First-principles data

[DFT-r2SCAN] Ta3Zn (space group Fm-3m, #225): total magnetic moment per atom = 0.0 μ_B/atom
[DFT-r2SCAN] antiperovskite Ca3SnO: total magnetic moment per atom = 0.0 μ_B/atom
[DFT-r2SCAN] Ta5N8F (space group C2/m, #12): total magnetic moment per atom = 0.0 μ_B/atom
[DFT-r2SCAN] Zr4W2GaB10 (space group P-6m2): total magnetic moment per atom = 0.0 μ_B/atom
[DFT-r2SCAN] Mn3Fe2CoNi3 (space group Cmmm, #65): total magnetic moment per atom = 2.4 μ_B/atom
[DFT-r2SCAN] ZrOsB (space group I41md, #109): total magnetic moment per atom = 0.0 μ_B/atom
[DFT-r2SCAN] ZrW2AlC2 (space group P63/mmc, #194): total magnetic moment per atom = 0.0 μ_B/atom
[r²SCAN+rVV10] Al2Si3C4O (space group P21, #4): total magnetic moment per atom = 0.0 μ_B/atom
[DFT-r2SCAN] TiRh4Al (space group P4/mmm, #123): total magnetic moment per atom = 0.0 μ_B/atom
[B3LYP] Y2O2(O2) (space group P3121): total magnetic moment per atom = 0.0 μ_B/atom
[DFT-r2SCAN] A15 Mo3Si (space group Pm-3n): total magnetic moment per atom = 0.0 μ_B/atom
[DFT-PBEsol] Ta3V2Cr4 (space group Imma, #74): total magnetic moment per atom = 0.0 μ_B/atom
[DFT-r2SCAN] inverse spinel magnesium orthostannate (space group Imma, #74): total magnetic moment per atom = 0.0 μ_B/atom
[DFT-r2SCAN] V5B6 (space group Pmma, #51): total magnetic moment per atom = 0.0 μ_B/atom
[DFT-PBEsol] Zr18Mo8B3 (space group C2/m, #12): total magnetic moment per atom = 0.0 μ_B/atom
[DFT-r2SCAN] ScTi14Re5OsB18 (space group Amm2, #38): total magnetic moment per atom = 0.0 μ_B/atom